{"formula": "Ge2N2O", "sg": "Cmc2_1", "case": "-1% uniaxial strain along [010]", "xc": "DFT-PBEsol", "calculated band gap [eV]": 2.76}